Calculated properties

* ClH2K3 [P-3m1, no. 164]: PBEsol (remark: without LO-TO splitting) highest zone-center phonon 717 cm-1
* Ge2Si3Sn [I-4m2, no. 119], P = 2 GPa: PBEsol (remark: without LO-TO splitting) highest zone-center phonon 465 cm-1
* Cd4SSe2Te [R3m, no. 160]: r2SCAN (remark: without LO-TO splitting) highest zone-center phonon 269 cm-1
* In2NZr6 [Fm-3m, no. 225]: PBEsol (remark: without LO-TO splitting) highest zone-center phonon 470 cm-1